Simulation summary

tetragonal Na4UTe5 (I4/m, tetragonal) | r2SCAN+rVV10 | electronic density of states N(EF) with SO coupling: 0.51 per eV per atom
tetragonal MgAu7 (I4/mmm, tetragonal) | r2SCAN | electronic density of states N(EF) with SO coupling: 0.27 per eV per atom